| formula | symmetry | case | theory | remark | specific surface energy [J/m²] |
|---|---|---|---|---|---|
| Sc2TiNbGe2 | P-4m2 | (001) surface, film 22.0 angstroms in thickness | HSE06 | doubtful: it includes the strain energy of another functional's geometry | 1.0 |
| Ti2BN | Cmcm | (100) surface, film 6.2 angstroms in thickness | PBEsol | - | 3.2 |
| CaAg4Zn2 | I4/mmm | (101) surface, film 12.5 angstroms in thickness | r2SCAN | - | 1.0 |
| Hf2VN3 | P-3m1 | (10-10) surface, 5.4 Å film | HSE06 | doubtful: it includes the strain energy of another functional's geometry | 2.2 |
| BaSn5Te6 | C2/m | (010) surface, film 6.8 angstroms in thickness | r²SCAN+SOC | doubtful: it includes the strain energy of another functional's geometry | 0.5 |
| WIrCo2 | Cmcm | (010) surface, film 8.9 angstroms in thickness | r²SCAN+rVV10 | doubtful: it includes the strain energy of another functional's geometry | 3.6 |
| Ba2SrZn | P4mm | (110) surface, film 8.5 angstroms in thickness | r2SCAN | - | 0.4 |
| ordered Cd0.75Hg0.25O | Pmn21 | (010) surface, film 12.7 angstroms in thickness | MACE-MPA-0 (machine-learned potential) | - | 0.5 |